First-principles data

With r²SCAN, we obtain for triclinic Ti₄Ta₂Nb (P1̄) a net magnetization of 0.0 Bohr magnetons per atom.